DFT results

[DFT (r2SCAN)] ordered Sn₀.₅Si₀.₅S₀.₅Te₀.₇₅Se₀.₇₅, ultrathin sheet: D(E) averaged from about 0.4 eV below to about 0.4 eV above EF = 0.176 states/eV per atom